Q: What does optB88-vdW//rev-vdW-DF2 give for adsorbed NH2NH on Me-amd-precovered (2.5 nm⁻²) Rh(111) (1.57 nm² cell, Me-amd: N,N'-dimethylacetamidinate) (remark: the same calculation in rev-vdW-DF2 missed its lab check on clean surfaces)?
A: The reaction energy of formation from gaseous NH3 and gaseous H2 is 0.71 eV.